{"compound": "Ge(110)-Cl surface", "system": "reaction Ge2H6(g) + Cl* → GeH3* + GeH3Cl(g) (exchange with a surface group; the two bonds swap partners) at a surface Ge atom, 1.36 nm² surface cell", "method": "r²SCAN+rVV10", "remark": "includes the strain of a crowded layer; other bonds change too; the saddle covers only a later part of the step", "Ge-Ge distance at the transition state (a bond that the reaction forms) [Å]": 5.07, "Ge-Cl distance at the transition state (a bond that the reaction forms) [Å]": 3.67, "Ge-Ge distance at the transition state (a bond that the reaction breaks) [Å]": 4.83, "Ge-Cl distance at the transition state (a bond that the reaction breaks) [Å]": 2.63, "lower bound on the transition state's imaginary frequency [cm-1]": 32}